Computed values

At the r2SCAN level, an In atom (neighbours O at 2.04, 2.07, 2.12, 2.28 and 2.45 Å; nearest metal In at 3.19 Å; 2.77 Å from the defect) at interstitial H (charge +1; as a hydroxyl; nearest metals Zn at 2.5 Å, Zn at 2.6 Å, In at 2.8 Å, In at 2.8 Å and In at 3.2 Å) in amorphous In-Ga-Zn oxide (In:Ga:Zn = 2:1:2) (remark: such values missed their lab check, which had only other elements; a learned potential made the glass; includes a lasting rearrangement of the glass) shows a ¹¹⁵In NQCC (C_Q) of -378 MHz and a η_Q of 0.66. According to rev-vdW-DF2, an ordered monolayer of the thiol C18H38S (R-SH → RS* + ½ H2, R = octadecyl) on bare (110)-oriented tungsten surface (grafting density 4.04 molecules/nm², 2 per simulation cell) (remark: this kind of calculation missed its lab check; such changes were mostly too negative) has a ΔWF upon coating of -2.18 eV. At the r2SCAN level, an In atom (bonded to 5 O; 2.99 Å from the defect) at an O vacancy with one H 2.2 Å away (charge -1; as H on metal; the missing O was bonded to 2 In and 1 Zn; the metals nearest to the vacant site are Zn at 1.7 Å, In at 1.7 Å, In at 1.9 Å, Zn at 3.1 Å and Zn at 3.5 Å) in amorphous In-Zn oxide (In:Zn = 1:1) (remark: not checked against measurements; a learned potential made the glass; it may ionize in a larger cell; metals trap two of the electrons, and in HSE06 such forms are almost never as stable as charge +1; without the cell's charged background, about 0.2 eV higher per unit of positive charge; with the core hole its sign may differ) shows an initial-state In 1s core-level binding energy shift relative to the In average in the defect-free film of -0.12 eV and an In 1s binding energy shift without final-state effects, relative to the same atom in the absence of the defect of 0.02 eV. At the harmonic transition-state theory on RPBE//rev-vdW-DF2 level, the reaction Ti(N(CH3)2)4* → Ti(CH3NCH2)(N(CH3)2)3* + H* on Si-terminated C54-TiSi2(111) precovered with 5.5 I per nm² (lateral cell area: 1.82 nm²) (remark: the barrier may be too high, as the path starts above the reactants' lowest state; may be too fast, as any rise to the separated fragments isn't counted; the reactant is unbound in this method, so this means little) shows a base-10 logarithm of the forward reaction rate constant in s⁻¹ at 200 °C of 2.5, a base-10 logarithm of the forward reaction rate constant in s⁻¹ at 300 °C of 4.1 and a base-10 logarithm of the forward reaction rate constant in s⁻¹ at 400 °C of 5.3. At the CCSD(T)//ωB97X-D3(BJ) level, the gas-phase dissociative ionization e⁻ + Sc(SiMe3)Cl2 → Sc(SiMe3)Cl + Cl⁺ + 2 e⁻ (remark: not checked against measurements) shows a thermochemical onset at 0 K of 18.26 eV. At the HSE06-D3(BJ)//r2SCAN+rVV10 level, the reaction YCl3(py)* + 3 H* (on O) → Y vacancy holding 3 H + YCl3(py)(g) (py = pyridine) at a top Y atom (originally bonded to 5 O) on Y2O3 (bixbyite), (111) surface, no adsorbates (A = 1.94 nm² per surface cell) (remark: not checked against measurements; a state may be metastable) shows a desorption energy of the volatile etch product of 6.71 eV. According to LDA, an uncharged 180° domain wall in an SnS-type monolayer of SiSe (starting geometry with the wall between two rows, 2 walls in 10 unit cells) (remark: not checked against measurements; the walls overlap; the gap closes, so it's sensitive to the k-mesh; the wall may be at a saddle, and functionals differ widely) has a DW energy E_DW (negative if the striped state is preferred) of 58.61 meV/Å. At the harmonic transition-state theory on r2SCAN+rVV10//rev-vdW-DF2 level, the (CH3)2NNH2* → N(CH3)2* + NH2* elementary step on rhodium (111) with 1.9 acac ligands per square nanometre (1.57 nm² cell, acac: acetylacetonate) (remark: the same calculation in rev-vdW-DF2 missed its lab check on clean surfaces' barriers; any barrier to entering the layer is left out; the slab's lower magnetic state isn't used; may be too fast, as any rise to the separated fragments isn't counted) shows a log₁₀ of the reaction probability per gas-surface collision at 300 °C, without blocking by the layer of 0.0. At the r2SCAN-D4//ωB97X-D3(BJ) level, the gas-phase dissociative electron attachment e⁻ + Rh(iPr-amd)(C2H4) → Rh(C2H4) + iPr-amd⁻ (iPr-amd: N,N'-diisopropylacetamidinato) (remark: not checked against measurements) shows a thermochemical onset at 0 K of 1.46 eV. At the DD-PBE0 on HSE06 geometries level, C on O's site next to F on O's site in HfZrO4 (Pc) (polar orthorhombic phase, Hf and Zr in alternate (001) planes, charge -2, spin 1/2, on the O site with 1 Hf and 2 Zr at a mean 2.11 Å and the O site with 2 Hf and 2 Zr at a mean 2.19 Å, about C1 symmetry, nucleus: Zr with 6 O at 2.11 to 2.43 Å and 1 F at 2.14 Å, with the most spin) (remark: not checked against measurements) shows a C_Q(⁹¹Zr) of 21.2 MHz. According to r2SCAN+rVV10, an MFM capacitor at V = 0 (film: Pca21 ZrO2 (001), both electrodes: ZrN (111) with N termination) (8 cation planes thick, rock-salt ZrN strained to fit the film, single domain, polarization counted from cubic fluorite, at the interface that the polarization points away from) (remark: not checked against measurements; the electrode is strained by up to 6.2%; an electrode reconstructed; an interface reacted; the film reconstructed here) has an areal number density of zirconium–zirconium contacts between film and electrode of 17.5 per nm², a closest-contact distance d_min from film-side Zr to electrode-side Zr of 3.30 Å and an average Zr(film)–Zr(electrode) contact distance of 3.69 Å. At the r2SCAN+rVV10//rev-vdW-DF2 level, N2 adsorbed on PF3-precovered Mo(110) with 3.6 PF3 per nm² (lateral cell area: 1.12 nm²) (remark: the same calculation in rev-vdW-DF2 missed its lab check on clean surfaces) shows an adsorbate binding energy (negative = attractive) of -1.66 eV and a change in adsorption energy relative to the clean surface (positive = weaker binding) of 0.14 eV.